DFT results

[SevenNet-l3i5 (machine-learned potential)] CaAuF5 in No. 2: formation energy from the elements = -2.31 eV per atom
[HSE06] AgNiSb2 in No. 164 (remark: doubtful: it includes the strain energy of another functional's geometry): formation energy from the elements = -0.16 eV per atom
[PBEsol] CsNa4Cl5 in Immm: formation energy from the elements = -1.82 eV per atom
[AM05] MgSn2S2Se in No. 71: formation energy from the elements = -0.64 eV per atom
[r2SCAN+SOC] YScAlN3 in No. 12: formation energy from the elements = -1.67 eV per atom
[TM] Ta2WMoC4 in No. 25: formation energy from the elements = -0.25 eV per atom
[LDA] Na2RuI6 in No. 148 (remark: doubtful: it includes the strain energy of another functional's geometry): formation energy from the elements = -0.86 eV per atom
[HSE06] NiCu2In4 in No. 166: formation energy from the elements = -0.02 eV per atom